Calculations on BaBiI (P4/nmm) with r²SCAN yield a width of the transparency window above the lowest plasmon of 0.08 eV, a width of the photon-energy range with indefinite permittivity of 1.94 eV, a C* (CIE L*C*h) of 40, a CIE L* of 69, a color coordinate a* of 28 and a b* of 29. Calculations on orthorhombic Hg3I (Cmmm) with r2SCAN+rVV10 yield a width of the transparency window above the lowest plasmon of 0.00 eV, a width of the photon-energy range with indefinite permittivity of 0.39 eV, a C* (CIE L*C*h) of 5, a CIE L* of 76, a color coordinate a* of -4 and a b* of 3. With r2SCAN+rVV10, we obtain for trigonal ordered Ba0.5Sr0.5PtP (P-3m1) a width of the transparency window above the lowest plasmon of 0.00 eV, a width of the photon-energy range with indefinite permittivity of 0.54 eV, a C* (CIE L*C*h) of 8, a CIE L* of 76, a color coordinate a* of 2 and a b* of 8. Calculations on KHfS2 (R-3m) with r2SCAN+rVV10 yield a width of the transparency window above the lowest plasmon of 0.86 eV, a width of the photon-energy range with indefinite permittivity of 1.29 eV, a C* (CIE L*C*h) of 22, a CIE L* of 41, a color coordinate a* of 8 and a b* of -20.